Simulation summary

When an O atom (bonded to 1 In, 1 Ga and 1 Zn; 2.76 Å from the defect) at an O vacancy holding two H (charge 0; as two H on metals; the missing O was bonded to 2 Ga and 1 Zn; nearest metals Ga at 1.7 Å, Ga at 1.9 Å, Zn at 3.4 Å, In at 3.9 Å and Ga at 4.1 Å) in low-density a-InGaZnO4 model with ρ = 5.24 g·cm⁻³ is calculated with LAK on r2SCAN geometries (remark: such values missed their lab check; a learned potential made the glass), the quadrupole coupling C_Q of ¹⁷O is 5.13 MHz.